Calculated properties

We ran r2SCAN+rVV10 with HSE06 band edges on Y_{Cd} in cubic ordered Mg₀.₇₅Cd₀.₂₅Te (space group P4̄3m, #215) (an ordered alloy, with the pure elements as reservoirs) (remark: not checked against measurements) and found that its formation energy with Fermi level in mid gap is -1.69 eV and its most stable charge with Fermi level in mid gap is 1 e.

We ran DD-PBE0 on HSE06 geometries on the S_{O}-As_{Si} associate in α-quartz SiO₂ (space group P3₂21, #154) (charge 0, spin 1/2, about C1 symmetry, nucleus: As with 3 O at 1.75 to 1.79 Å and 1 S at 2.34 Å, part of the defect, 2.34 Å from the atom with the most spin) and found that its quadrupole coupling eQVzz/h of ⁷⁵As is -122 MHz and its net spin on the atom (in its Voronoi cell) is 0.276 electrons.

When a Ge dangling bond (backed by three Ge) with added Cl near the interface of GeO2 on Ge(001) (0.8 Å into the Ge from interface 1) is calculated with r2SCAN (remark: one site in one model; the site was built around H, so may be tight; a lower structure may be missing; not checked against measurements), the binding energy (positive if bound) relative to a free Cl atom (charge 0 before and after) is 2.90 eV, the binding energy (positive if bound) relative to a free Cl atom (Fermi level at the VBM of Ge) is 2.76 eV, the binding energy (positive if bound) relative to a free Cl atom (Fermi level at mid-gap of Ge) is 2.62 eV and the binding energy (positive if bound) relative to a free Cl atom (Fermi level at the CBM of Ge) is 2.49 eV.

When an In atom (bonded to 5 O; to 6 O without the defect; 2.88 Å from the defect) at an O vacancy holding two H (charge 0; as two H on metals; the missing O was bonded to 2 In and 2 Ga; nearest metals Ga at 1.6 Å, Ga at 1.9 Å, In at 2.9 Å, In at 3.4 Å and In at 3.5 Å) in amorphous multicomponent oxide with In, Ga and Zn cations in a mole ratio of 3:2:1 is calculated with r2SCAN (remark: not checked against measurements; a learned potential made the glass; includes a lasting rearrangement of the glass; with the core hole its sign may differ), the initial-state In 1s binding-energy shift (relative to its element's mean in the defect-free film) is 0.47 eV and the initial-state In 1s binding-energy shift (relative to the same atom without the defect) is 0.41 eV.

When the band of the umbrella of CH3 bonded to C (2 modes per cell) at the reacting site after the step ZnEt* → Zn* + Et* (earlier: ZnEt2 dissociates at its bond to Et) on bare Ir(111) (1.0 nm² cell) is calculated with rev-vdW-DF2 (remark: not checked against measurements; the product may have lower forms), the infrared intensity (per cell, field normal to the surface) is 0.2 km/mol.

We ran HSE06 on the Niᵢ-S_{Si} associate in diamond cubic Si (space group Fd3̄m, #227) (in its lowest form at each charge) and found that its lowest principal value of the elastic dipole (positive if it expands the crystal) (charge 0) is -4.5 eV, its middle principal value of the elastic dipole (positive if it expands the crystal) (charge 0) is -4.2 eV and its highest principal value of the elastic dipole (positive if it expands the crystal) (charge 0) is 14.1 eV.

We ran HSE06 ΔSCF on r2SCAN+rVV10 geometries on a C atom (bonded to H and 2 C; one of 3 alike) of adsorbed InCp (with a ligand detached from its metal) on bare a-InGaZnO₄ (coverage 0.86 per nm²) (remark: not checked against measurements; one small patch, and a learned potential made the glass; partly dissociated, with a bond stretched by over 18%) and found that its core-level C 1s binding-energy shift (relative to C bonded to H, 2 C and In in gaseous InCp) is 0.00 eV.

We ran r2SCAN on Si_As at the Ga-core Lomer edge dislocation in cubic GaAs (space group F4̄3m, #216) (Burgers vector 1/2⟨110⟩, line along ⟨110⟩, glide plane (001), core structure: 5/7 ring, one defect per 16.0 Å of line) (remark: this method missed its lab check in Si; may be much too strong, as the cell's other dislocations add to the shear; includes the potential of a charged line, which depends on the cell; the crystal between the cell's cores is strongly sheared) and found that its binding energy to the dislocation (positive if they attract, Fermi level 0.24 eV above the valence band) is 0.11 eV and its binding energy to the dislocation (positive if they attract, Fermi level 0.37 eV above the valence band) is 0.11 eV.